Computed values

| Crystal | System | Theory | Remark | Result |
|---|---|---|---|---|
| methylated amorphous SiO2 (a model of SiOCH), with 2.8 Si-CH3 and 1.4 OH per nm², carrying the product of O-H* + Ru(C6H6)(chd) → O-Ru(C6H6)(chd·H)* | reaction Ru(C6H6)(chd·H)* + H2 → RuH(C6H6)(chd·H)* + H* (with that H on an atom that held the fragment), in-plane cell area 1.45 nm², pressure of the gas 10 Pa | transition-state theory on ωB97M-V//r2SCAN+rVV10 | not checked against measurements; a lower path may exist; one patch of a glass that a learned potential made; the slab may have a lower form; with estimated vibrations | log10 of the rate constant of the reaction from the adsorbed state in s⁻¹ (250 °C) -2.3 |
| β-Si3N4(0001) with 6.0 OH and 6.0 NH per nm² | reaction O-[C3H9Si]* + MoO2Cl2 → O-MoOCl2(O[C3H9Si])* at a full inhibitor layer of (dimethylamino)trimethylsilane (bound by SiMe3(NMe2) + H* → SiC3H9* + C2H7N; 2.0 per nm²), less one molecule per cell,, 1.50 nm² cell, gas at 10 Pa | transition-state theory on rev-vdW-DF2//r2SCAN+rVV10 | not checked against measurements; an unconfirmed saddle; the slab has a lower form; with estimated vibrations | log10 of the rate constant of the reaction from the adsorbed state in s⁻¹ (400 °C) -5.9 |
| a-HfO2 with a surface OH coverage of 6.7 per nm² | reaction O-H* + HfCp2Me2 → O-Hf(C5H5)Me2* + CpH (HfCp2Me2 = bis(cyclopentadienyl)dimethylhafnium) at a full inhibitor layer of trimethoxy(propyl)silane (bound by Si(nPr)(OMe)3 + H* → SiC5H13O2* + CH4O; 2.5 per nm²), in-plane cell area 1.19 nm², pressure of the gas 10 Pa | transition-state theory on optB88-vdW//r2SCAN+rVV10 | not checked against measurements; from a constrained structure, not a true saddle; one patch of a glass that a learned potential made; other bonds change too; with estimated vibrations | log10 of the rate constant of the reaction from the adsorbed state in s⁻¹ (250 °C) -26.7 |
| bare W(110) | reaction [Cl]* + Hf(NMe2)4 → NMe2* + [Cl]Hf(NMe2)3 (Hf(NMe2)4 = tetrakis(dimethylamido)hafnium) at a full inhibitor layer of chlorotrimethylsilane (bound by SiMe3Cl → SiC3H9* + Cl*; 2.0 per nm²), 1.48 nm² cell, gas at 10 Pa | transition-state theory on optB88-vdW//r2SCAN+rVV10 | not checked against measurements; from a constrained structure, not a true saddle; with estimated vibrations | log10 of the rate constant of the reaction from the adsorbed state in s⁻¹ (250 °C) -3.8 |
| a-Al2O3 with a surface OH coverage of 7.2 per nm² | reaction Mo(CO)6 → Mo(CO)5* + CO at a full inhibitor layer of 1-octanethiol (bound by OctSH + OH* → C8H17S* + H2O; 4.5 per nm²), less one molecule per cell,, in-plane cell area 1.11 nm², pressure of the gas 10 Pa | transition-state theory on rev-vdW-DF2//r2SCAN+rVV10 | not checked against measurements; from a constrained structure, not a true saddle; one patch of a glass that a learned potential made; the slab has a lower form; with estimated vibrations | log10 of the rate constant of the reaction from the adsorbed state in s⁻¹ (250 °C) -29.4 |
| bare Ru(0001) | reaction [C6H17N2Si]* + TiCl4 → Cl* + [C6H17N2Si]TiCl3* at a full inhibitor layer of bis(dimethylamino)dimethylsilane (bound by SiMe2(NMe2)2 → SiC6H17N2* + ½ H2; 1.9 per nm²), 1.57 nm² cell, gas at 10 Pa | transition-state theory on rev-vdW-DF2//r2SCAN+rVV10 | not checked against measurements; from a constrained structure, not a true saddle; the adsorbed precursor is ionized, so this holds only at about one per cell; with estimated vibrations | log10 of the rate constant of the reaction from the adsorbed state in s⁻¹ (250 °C) 7.7 |